DFT results

## Si: the Si(001) surface with 1 N, 1 O and 1 Si added, structure aa0050
r²SCAN results
E − E_start: -1.28 eV